DFT results

We ran r2SCAN+rVV10 on a shorted capacitor of polar (Pca21) Hf0.5Zr0.5O2 (001) between W(110) electrodes (8 cation planes thick, ordered alloy, bcc W strained to fit the film, abrupt single-domain model, polarization counted from cubic fluorite, with 1/2 N added for each outermost cation at its top interface, polarized away from the top interface, at the interface that the polarization points toward) (remark: not checked against measurements) and found that its areal density of contacts from the film's O to the electrode's W is 8.8 per nm², its shortest length of contacts from the film's O to the electrode's W is 2.02 Å, its mean length of contacts from the film's O to the electrode's W is 2.09 Å, its areal density of contacts from the film's Zr to the electrode's W is 15.1 per nm², its shortest length of contacts from the film's Zr to the electrode's W is 2.82 Å and its mean length of contacts from the film's Zr to the electrode's W is 3.26 Å.